First-principles data

Si vacancy with added 2 H near the interface of SiO2 on the polar faces of 4H-SiC, 0.7 Å into the 4H-SiC from its (0001) silicon-face interface with SiO<sub>2</sub> (interface 1) / HSE06 (remark: one site in one model; this method missed its lab check) / isotropic C-13 hyperfine coupling of the atom with the most spin (charge state -1): 92.2 MHz